Simulation summary

When Mo3BaSe3 (space group #176) is calculated with DFT (PBEsol), the volume is 21.7 Å³ per atom. We ran r²SCAN+rVV10 on Bi2ZnO4 (space group #12) and found that its volume is 14.7 Å³ per atom. When Al2CoRu2 (space group #139) is calculated with DFT (PBEsol), the volume is 13.1 Å³ per atom. We ran SevenNet-0 (machine-learned potential) on Pd3K2Se4 (space group #69) and found that its volume is 27.7 Å³ per atom. We ran DFT (PBEsol) on Ga2InAs2Sb (space group #8) and found that its volume is 26.3 Å³ per atom. We ran PET-OMat-S (machine-learned potential) on CuNaF3 (space group #62) and found that its volume is 12.2 Å³ per atom. When Cr7Nb (space group #12) is calculated with DFT (PBEsol), the volume is 12.0 Å³ per atom. When Ag2S3 (space group #43) is calculated with DFT (PBEsol), the volume is 22.2 Å³ per atom.